Calculated properties

With r²SCAN, we obtain for RbAl<sub>3</sub>GeSb<sub>2</sub> (Ama2) (temperature: 300) a lattice thermal conductivity in its best direction at 300 K by the Boltzmann equation in r2SCAN of 0.94 W/(m K), a mean lattice thermal conductivity with one isotope of each element at 300 K by the Boltzmann equation in r2SCAN of 0.91 W/(m K), a share of the heat-carrying phonons' scattering that is by four-phonon collisions at 300 K by the Boltzmann equation in r2SCAN of 25.5 %, a free path beyond which half of the heat is carried at 300 K by the Boltzmann equation in r2SCAN of 4.7 nm, a lattice thermal conductivity along a at 300 K by the Boltzmann equation in r2SCAN of 0.94 W/(m K) and a lattice thermal conductivity along b at 300 K by the Boltzmann equation in r2SCAN of 0.90 W/(m K). Calculations on CuSbTeSe (Pnma) (temperature: 300) with r²SCAN+rVV10 yield a lattice thermal conductivity in its best direction at 300 K by the Boltzmann equation in r2SCAN of 1.75 W/(m K), a mean lattice thermal conductivity with one isotope of each element at 300 K by the Boltzmann equation in r2SCAN of 1.02 W/(m K), a share of the heat-carrying phonons' scattering that is by four-phonon collisions at 300 K by the Boltzmann equation in r2SCAN of 18.3 %, a free path beyond which half of the heat is carried at 300 K by the Boltzmann equation in r2SCAN of 11.1 nm, a lattice thermal conductivity along a at 300 K by the Boltzmann equation in r2SCAN of 0.80 W/(m K) and a lattice thermal conductivity along b at 300 K by the Boltzmann equation in r2SCAN of 1.75 W/(m K). With r²SCAN+rVV10, we obtain for MgBe2S3 (Cmc21) (temperature: 300) a lattice thermal conductivity in its best direction at 300 K by the Boltzmann equation in r2SCAN of 26.57 W/(m K), a mean lattice thermal conductivity with one isotope of each element at 300 K by the Boltzmann equation in r2SCAN of 25.94 W/(m K), a share of the heat-carrying phonons' scattering that is by four-phonon collisions at 300 K by the Boltzmann equation in r2SCAN of 5.4 %, a free path beyond which half of the heat is carried at 300 K by the Boltzmann equation in r2SCAN of 191.1 nm, a lattice thermal conductivity along a at 300 K by the Boltzmann equation in r2SCAN of 23.53 W/(m K) and a lattice thermal conductivity along b at 300 K by the Boltzmann equation in r2SCAN of 26.57 W/(m K). Calculations on hawleyite (CdS) (temperature: 300) with r²SCAN yield a lattice thermal conductivity in its best direction at 300 K by the Boltzmann equation in r2SCAN of 15.02 W/(m K), a mean lattice thermal conductivity with one isotope of each element at 300 K by the Boltzmann equation in r2SCAN of 15.84 W/(m K), a share of the heat-carrying phonons' scattering that is by four-phonon collisions in r2SCAN at 300 K of 33 %, a free path beyond which half of the heat is carried at 300 K by the Boltzmann equation in r2SCAN of 162.3 nm, a lattice thermal conductivity along a at 300 K by the Boltzmann equation in r2SCAN of 15.02 W/(m K) and a lattice thermal conductivity along b at 300 K by the Boltzmann equation in r2SCAN of 15.02 W/(m K). Experiment gives CdS (greenockite, P63mc) a thermal conductivity of 14 W/(m K) (in the basal plane). With r²SCAN+rVV10, we obtain for Si2Te3 (C2/m) (temperature: 300) a lattice thermal conductivity in its best direction at 300 K by the Boltzmann equation in r2SCAN of 1.35 W/(m K), a mean lattice thermal conductivity with one isotope of each element at 300 K by the Boltzmann equation in r2SCAN of 1.05 W/(m K), a share of the heat-carrying phonons' scattering that is by four-phonon collisions at 300 K by the Boltzmann equation in r2SCAN of 21.2 %, a free path beyond which half of the heat is carried at 300 K by the Boltzmann equation in r2SCAN of 7.3 nm, a lattice thermal conductivity along a at 300 K by the Boltzmann equation in r2SCAN of 1.27 W/(m K) and a lattice thermal conductivity along b at 300 K by the Boltzmann equation in r2SCAN of 1.35 W/(m K). With r²SCAN+rVV10, we obtain for LiW<sub>2</sub>O<sub>4</sub>Br<sub>5</sub> (P-1) (temperature: 300) a lattice thermal conductivity in its best direction at 300 K by the Boltzmann equation in r2SCAN of 3.16 W/(m K), a mean lattice thermal conductivity with one isotope of each element at 300 K by the Boltzmann equation in r2SCAN of 1.92 W/(m K), a share of the heat-carrying phonons' scattering that is by four-phonon collisions at 300 K by the Boltzmann equation in r2SCAN of 19.0 % and a free path beyond which half of the heat is carried at 300 K by the Boltzmann equation in r2SCAN of 5.2 nm. With r²SCAN, we obtain for PbThMo10Re2Se4S12 (P-1) (temperature: 300) a lattice thermal conductivity in its best direction at 300 K by the Boltzmann equation in r2SCAN of 1.61 W/(m K), a mean lattice thermal conductivity with one isotope of each element at 300 K by the Boltzmann equation in r2SCAN of 1.28 W/(m K), a share of the heat-carrying phonons' scattering that is by four-phonon collisions at 300 K by the Boltzmann equation in r2SCAN of 8.0 %, a free path beyond which half of the heat is carried at 300 K by the Boltzmann equation in r2SCAN of 14.9 nm, a lattice thermal conductivity along a at 300 K by the Boltzmann equation in r2SCAN of 1.38 W/(m K) and a lattice thermal conductivity along b at 300 K by the Boltzmann equation in r2SCAN of 1.39 W/(m K). Calculations on CaHf(BO3)2 (R-3) with r²SCAN yield a lattice thermal conductivity in its best direction at 300 K by the Boltzmann equation in r2SCAN of 7.77 W/(m K). Calculations on Cd<sub>2</sub>SeS (Pna2<sub>1</sub>) with r²SCAN yield a lattice thermal conductivity in its best direction at 300 K by the Boltzmann equation in r2SCAN of 7.46 W/(m K) and a share of the lattice thermal conductivity in r2SCAN at 300 K that is left in grains of 50 nm of 28 %. With r²SCAN, we obtain for beta-LuBO<sub>3</sub> (temperature: 300) a lattice thermal conductivity in its best direction at 300 K by the Boltzmann equation in r2SCAN of 9.42 W/(m K), a mean lattice thermal conductivity with one isotope of each element at 300 K by the Boltzmann equation in r2SCAN of 8.99 W/(m K), a share of the heat-carrying phonons' scattering that is by four-phonon collisions at 300 K by the Boltzmann equation in r2SCAN of 5.0 %, a free path beyond which half of the heat is carried at 300 K by the Boltzmann equation in r2SCAN of 51.1 nm, a lattice thermal conductivity along a at 300 K by the Boltzmann equation in r2SCAN of 8.58 W/(m K) and a lattice thermal conductivity along b at 300 K by the Boltzmann equation in r2SCAN of 8.58 W/(m K). With r²SCAN, we obtain for Ca<sub>11</sub>Fe<sub>2</sub>N<sub>10</sub> (Cm) (temperature: 300) (remark: without scattering by spins) a lattice thermal conductivity in its best direction at 300 K by the Boltzmann equation in r2SCAN of 3.93 W/(m K), a mean lattice thermal conductivity with one isotope of each element at 300 K by the Boltzmann equation in r2SCAN of 2.98 W/(m K), a lattice thermal conductivity along a at 300 K by the Boltzmann equation in r2SCAN of 3.93 W/(m K), a lattice thermal conductivity along b at 300 K by the Boltzmann equation in r2SCAN of 2.64 W/(m K) and a lattice thermal conductivity along c at 300 K by the Boltzmann equation in r2SCAN of 2.36 W/(m K). Calculations on SrBeI<sub>4</sub> (I4<sub>1</sub>/a) with r²SCAN+rVV10 yield a lattice thermal conductivity in its best direction at 300 K by the Boltzmann equation in r2SCAN of 0.84 W/(m K). With r²SCAN, we obtain for ScSbO<sub>4</sub> (I4<sub>1</sub>md) (temperature: 300) a lattice thermal conductivity in its best direction at 300 K by the Boltzmann equation in r2SCAN of 22.09 W/(m K), a mean lattice thermal conductivity with one isotope of each element at 300 K by the Boltzmann equation in r2SCAN of 19.70 W/(m K), a share of the heat-carrying phonons' scattering that is by four-phonon collisions at 300 K by the Boltzmann equation in r2SCAN of 3.0 %, a free path beyond which half of the heat is carried at 300 K by the Boltzmann equation in r2SCAN of 74.6 nm, a lattice thermal conductivity along a at 300 K by the Boltzmann equation in r2SCAN of 18.40 W/(m K) and a lattice thermal conductivity along b at 300 K by the Boltzmann equation in r2SCAN of 18.40 W/(m K). With r²SCAN, we obtain for K<sub>4</sub>Mg<sub>3</sub>ZnAs<sub>4</sub> (P-42m) (temperature: 300) a lattice thermal conductivity in its best direction at 300 K by the Boltzmann equation in r2SCAN of 3.46 W/(m K), a mean lattice thermal conductivity with one isotope of each element at 300 K by the Boltzmann equation in r2SCAN of 2.77 W/(m K), a share of the heat-carrying phonons' scattering that is by four-phonon collisions at 300 K by the Boltzmann equation in r2SCAN of 10.0 %, a free path beyond which half of the heat is carried at 300 K by the Boltzmann equation in r2SCAN of 21.0 nm, a lattice thermal conductivity along a at 300 K by the Boltzmann equation in r2SCAN of 3.46 W/(m K) and a lattice thermal conductivity along b at 300 K by the Boltzmann equation in r2SCAN of 3.46 W/(m K). With r²SCAN, we obtain for Ag<sub>2</sub>CdSiTe<sub>4</sub> (I-4) (temperature: 300) a lattice thermal conductivity in its best direction at 300 K by the Boltzmann equation in r2SCAN of 1.03 W/(m K), a mean lattice thermal conductivity with one isotope of each element at 300 K by the Boltzmann equation in r2SCAN of 1.04 W/(m K), a share of the heat-carrying phonons' scattering that is by four-phonon collisions at 300 K by the Boltzmann equation in r2SCAN of 27.3 %, a free path beyond which half of the heat is carried at 300 K by the Boltzmann equation in r2SCAN of 64.7 nm, a lattice thermal conductivity along a at 300 K by the Boltzmann equation in r2SCAN of 1.02 W/(m K) and a lattice thermal conductivity along b at 300 K by the Boltzmann equation in r2SCAN of 1.02 W/(m K). Calculations on Mg<sub>2</sub>SnSe<sub>4</sub> (Pnma) (temperature: 300) with r²SCAN+rVV10 yield a lattice thermal conductivity in its best direction at 300 K by the Boltzmann equation in r2SCAN of 2.84 W/(m K), a mean lattice thermal conductivity with one isotope of each element at 300 K by the Boltzmann equation in r2SCAN of 2.27 W/(m K), a share of the heat-carrying phonons' scattering that is by four-phonon collisions at 300 K by the Boltzmann equation in r2SCAN of 6.6 %, a free path beyond which half of the heat is carried at 300 K by the Boltzmann equation in r2SCAN of 41.5 nm, a lattice thermal conductivity along a at 300 K by the Boltzmann equation in r2SCAN of 1.57 W/(m K) and a lattice thermal conductivity along b at 300 K by the Boltzmann equation in r2SCAN of 2.30 W/(m K). Calculations on MgBe<sub>2</sub>P<sub>2</sub> (P-3m1) (temperature: 300) with r²SCAN yield a lattice thermal conductivity in its best direction at 300 K by the Boltzmann equation in r2SCAN of 14.87 W/(m K), a mean lattice thermal conductivity with one isotope of each element at 300 K by the Boltzmann equation in r2SCAN of 14.02 W/(m K), a share of the heat-carrying phonons' scattering that is by four-phonon collisions at 300 K by the Boltzmann equation in r2SCAN of 11.0 %, a free path beyond which half of the heat is carried at 300 K by the Boltzmann equation in r2SCAN of 18.2 nm, a lattice thermal conductivity along a at 300 K by the Boltzmann equation in r2SCAN of 14.87 W/(m K) and a lattice thermal conductivity along b at 300 K by the Boltzmann equation in r2SCAN of 14.87 W/(m K). With r²SCAN, we obtain for Sr6ScAl(BO3)6 (R-3) a lattice thermal conductivity in its best direction at 300 K by the Boltzmann equation in r2SCAN of 3.47 W/(m K). Calculations on BeAlAsPo (R3m) (temperature: 300) with r²SCAN+rVV10 yield a lattice thermal conductivity in its best direction at 300 K by the Boltzmann equation in r2SCAN of 53.51 W/(m K), a mean lattice thermal conductivity with one isotope of each element at 300 K by the Boltzmann equation in r2SCAN of 47.43 W/(m K), a share of the heat-carrying phonons' scattering that is by four-phonon collisions at 300 K by the Boltzmann equation in r2SCAN of 12.0 %, a free path beyond which half of the heat is carried at 300 K by the Boltzmann equation in r2SCAN of 199.4 nm, a lattice thermal conductivity along a at 300 K by the Boltzmann equation in r2SCAN of 53.51 W/(m K) and a lattice thermal conductivity along b at 300 K by the Boltzmann equation in r2SCAN of 53.51 W/(m K). Calculations on WMoSe<sub>2</sub>S<sub>2</sub> (P-6m2) (temperature: 300) with r²SCAN+rVV10 yield a lattice thermal conductivity in its best direction at 300 K by the Boltzmann equation in r2SCAN of 87.43 W/(m K), a mean lattice thermal conductivity with one isotope of each element at 300 K by the Boltzmann equation in r2SCAN of 69.49 W/(m K), a share of the heat-carrying phonons' scattering that is by four-phonon collisions at 300 K by the Boltzmann equation in r2SCAN of 2.8 %, a free path beyond which half of the heat is carried at 300 K by the Boltzmann equation in r2SCAN of 220.6 nm, a lattice thermal conductivity along a at 300 K by the Boltzmann equation in r2SCAN of 87.43 W/(m K) and a lattice thermal conductivity along b at 300 K by the Boltzmann equation in r2SCAN of 87.43 W/(m K). With r²SCAN+rVV10, we obtain for TlNdTe<sub>2</sub> (R-3m) (temperature: 300) a lattice thermal conductivity in its best direction at 300 K by the Boltzmann equation in r2SCAN of 1.33 W/(m K), a mean lattice thermal conductivity with one isotope of each element at 300 K by the Boltzmann equation in r2SCAN of 1.28 W/(m K), a share of the heat-carrying phonons' scattering that is by four-phonon collisions in r2SCAN with dispersion forces at 300 K of 16 %, a free path beyond which half of the heat is carried at 300 K by the Boltzmann equation in r2SCAN of 17.1 nm, a lattice thermal conductivity along a at 300 K by the Boltzmann equation in r2SCAN of 1.33 W/(m K) and a lattice thermal conductivity along b at 300 K by the Boltzmann equation in r2SCAN of 1.33 W/(m K). With r²SCAN+rVV10, we obtain for CuMgInTe3 (Cm) a lattice thermal conductivity in its best direction at 300 K by the Boltzmann equation in r2SCAN of 7.20 W/(m K). Calculations on CuHg<sub>2</sub>AlTe<sub>4</sub> (I-42m) (temperature: 300) with r²SCAN yield a lattice thermal conductivity in its best direction at 300 K by the Boltzmann equation in r2SCAN of 1.77 W/(m K), a mean lattice thermal conductivity with one isotope of each element at 300 K by the Boltzmann equation in r2SCAN of 1.54 W/(m K), a share of the heat-carrying phonons' scattering that is by four-phonon collisions at 300 K by the Boltzmann equation in r2SCAN of 25.3 %, a free path beyond which half of the heat is carried at 300 K by the Boltzmann equation in r2SCAN of 32.7 nm, a lattice thermal conductivity along a at 300 K by the Boltzmann equation in r2SCAN of 1.77 W/(m K) and a lattice thermal conductivity along b at 300 K by the Boltzmann equation in r2SCAN of 1.77 W/(m K). Calculations on Na<sub>2</sub>Li<sub>2</sub>B<sub>2</sub>O<sub>5</sub> (Cmcm) with r²SCAN yield a lattice thermal conductivity in its best direction at 300 K by the Boltzmann equation in r2SCAN of 4.18 W/(m K).